DFT results

Crystal & Symmetry & Functional & Result \\
\hline
La2NiGa4Sn2 & I4/mmm & DFT (r2SCAN) & mean Bader basin volume (La) 22.7 Å³; mean Bader basin volume (Ni) 15.3 Å³; mean Bader basin volume (Ga) 20.7 Å³; mean Bader basin volume (Sn) 25.7 Å³ \\
La3Ir7Ga2 & R-3m & DFT (r2SCAN) & mean Bader basin volume (La) 19.2 Å³; mean Bader basin volume (Ir) 19.8 Å³; mean Bader basin volume (Ga) 12.0 Å³ \\
Ba3AgIn2 & Cmmm & DFT (r2SCAN) & mean Bader basin volume (Ba) 30.9 Å³; mean Bader basin volume (Ag) 39.3 Å³; mean Bader basin volume (In) 44.1 Å³ \\
Ca3AuN & Pnma & DFT (r2SCAN) & mean Bader basin volume (Ca) 14.6 Å³; mean Bader basin volume (Au) 47.0 Å³; mean Bader basin volume (N) 20.0 Å³ \\
AgCu2GeSe4 & I-42m & DFT (r2SCAN) & mean Bader basin volume (Ag) 22.3 Å³; mean Bader basin volume (Cu) 15.0 Å³; mean Bader basin volume (Ge) 16.5 Å³; mean Bader basin volume (Se) 27.8 Å³ \\
TiPdPt6 & P4/mmm & DFT (r2SCAN) & mean Bader basin volume (Ti) 8.7 Å³; mean Bader basin volume (Pd) 13.7 Å³; mean Bader basin volume (Pt) 16.4 Å³ \\
Sc3AgAl2 & P4/mmm & DFT (r2SCAN) & mean Bader basin volume (Sc) 12.5 Å³; mean Bader basin volume (Ag) 26.2 Å³; mean Bader basin volume (Al) 26.8 Å³ \\
C7H7IO2 & P2_1 & r2SCAN+rVV10 & mean Bader basin volume (C) 8.5 Å³; mean Bader basin volume (H) 6.6 Å³; mean Bader basin volume (O) 17.2 Å³; mean Bader basin volume (I) 42.8 Å³ \\
La2Pd2Ga & P4/mbm & DFT (r2SCAN) & mean Bader basin volume (La) 22.1 Å³; mean Bader basin volume (Pd) 24.1 Å³; mean Bader basin volume (Ga) 26.1 Å³ \\
Sc2MgZnGa2 & P-6m2 & DFT (r2SCAN) & mean Bader basin volume (Sc) 12.8 Å³; mean Bader basin volume (Mg) 6.6 Å³; mean Bader basin volume (Zn) 18.8 Å³; mean Bader basin volume (Ga) 29.8 Å³ \\
CaLaZn3 & Cmcm & DFT (r2SCAN) & mean Bader basin volume (Ca) 16.7 Å³; mean Bader basin volume (La) 24.2 Å³; mean Bader basin volume (Zn) 26.7 Å³ \\
C8H24N7Ta & C2/m & r2SCAN+rVV10 & mean Bader basin volume (Ta) 10.3 Å³; mean Bader basin volume (C) 8.8 Å³; mean Bader basin volume (N) 12.6 Å³; mean Bader basin volume (H) 6.7 Å³ \\
La5Pd2Pt5 & C2/m & DFT (r2SCAN) & mean Bader basin volume (La) 21.3 Å³; mean Bader basin volume (Pd) 21.4 Å³; mean Bader basin volume (Pt) 27.5 Å³ \\
Mg2RhGe & R3m & DFT (r2SCAN) & mean Bader basin volume (Mg) 6.8 Å³; mean Bader basin volume (Rh) 31.2 Å³; mean Bader basin volume (Ge) 26.0 Å³ \\
Fe2PtCu & I4/mmm & DFT (r2SCAN) & mean Bader basin volume (Fe) 10.8 Å³; mean Bader basin volume (Pt) 18.7 Å³; mean Bader basin volume (Cu) 11.3 Å³ \\
LiLa(CO3)2 & C2/c & DFT (r2SCAN) & mean Bader basin volume (Li) 3.0 Å³; mean Bader basin volume (La) 17.5 Å³; mean Bader basin volume (C) 3.1 Å³; mean Bader basin volume (O) 14.4 Å³ \\